Ta2Si (space group I4/mcm), isolated [110] wire in vacuum, 0.84 nm in diameter,, 30 atoms per repeat, as Ta20Si10 by PBEsol + non-self-consistent spin-orbit coupling on rescaled r2SCAN geometries (remark: partly reconstructed from the ideal cut; run without spin, though it may be magnetic) => N(E_F) 0.752 states/(eV atom)
amorphous Ti54Al36O10 (a-Ti54Al36O10), melt-quenched by r2SCAN on PBEsol geometries (remark: a learned potential made the glass) => electronic density of states at the Fermi energy 0.76 states/(eV atom)